Simulation summary

1. NiZr4S8 (C2/m): DFT-PBEsol formation energy -1.49 eV atom⁻¹
2. Ni3Pd4Co7 (P3m1): DFT-PBEsol formation energy 0.08 eV atom⁻¹
3. NiCo4Fe5 (P4/m): DFT-PBEsol formation energy 0.00 eV atom⁻¹
4. CuAg2Co (R3m): DFT-HSE06 (remark: doubtful: it includes the strain energy of another functional's geometry) formation energy 0.13 eV atom⁻¹